DFT results

Ag2 Sc3 (I4/mmm, #139)
functional: r²SCAN
absorption of a small sphere in water (400 to 700 nm): 26 μm²/μm³
absorption of a small sphere in water (700 to 1350 nm): 8.6 μm²/μm³

Au5 Ba1 Si2 (Immm, #71)
functional: r²SCAN
volume: 20.5 Å³/atom

Ba2 In4 Pt1 Rh1 (Amm2, #38)
functional: r²SCAN
reflectance (450 nm): 48 %
reflectance (550 nm): 48 %
reflectance (633 nm): 51 %
reflectance (650 nm): 52 %

F3 Fe5 O7 (Pmn2₁, #31)
functional: r2SCAN+U
mean Bader charge (Fe): 2.00 e
mean Bader charge (O): -1.09 e
mean Bader charge (F): -0.78 e